DFT results

Ag2Au3Ni3 (space group Fmm2)
functional: DFT-r2SCAN
remark: doubtful
energy relative to the composition-weighted average of Au3Ag and Ni3Ag in their Pmm2 forms: 79.58 meV atom⁻¹
Poisson's ratio from the Hill-averaged bulk and shear moduli: 0.396
longitudinal wave speed c_L in a polycrystal: 3.762 km s⁻¹
transverse sound velocity v_t of the polycrystalline aggregate: 1.563 km s⁻¹
Θ_D (elastic): 213.6 K